Calculated properties

[PET-MAD-S 1.6 (machine-learned potential)] hexagonal AlTi4C2S in P-6m2, No. 187: shear modulus (VRH average) = 121.3 GPa, VRH-averaged elastic modulus E = 286.0 GPa, elastic tensor component C11 = 302.7 GPa, elastic tensor component C12 = 68.40 GPa, elastic tensor component C13 = 77.97 GPa, elastic tensor component C33 = 282.3 GPa
[SevenNet-l3i5 (machine-learned potential)] monoclinic Cd8Te3Se4S in Cm, No. 8: shear modulus (VRH average) = 12.21 GPa, VRH-averaged elastic modulus E = 33.23 GPa, highest phonon frequency at q = 0 for the cell used in the calculation = 224.5 cm-1, enthalpy of mixing ΔH_mix from the Pmc21 end members Cd2SeS and Cd2TeSe = 8.474 meV per atom, Poisson's ratio (Voigt–Reuss–Hill average) = 0.361, longitudinal acoustic velocity (polycrystalline average) = 3.244 km/s
[MACE-MPA-0 (machine-learned potential)] NbW4Si10 in I4/mmm: shear modulus (VRH average) = 183.2 GPa, VRH-averaged elastic modulus E = 453.4 GPa, elastic tensor component C11 = 481.1 GPa, elastic tensor component C12 = 197.3 GPa, elastic tensor component C13 = 156.2 GPa, elastic tensor component C33 = 614.1 GPa
[SevenNet-0+D3(BJ) (machine-learned potential)] monoclinic PtSn4S10 in C2/m, No. 12: shear modulus (VRH average) = 13.31 GPa, VRH-averaged elastic modulus E = 34.12 GPa, Poisson's ratio (Voigt–Reuss–Hill average) = 0.281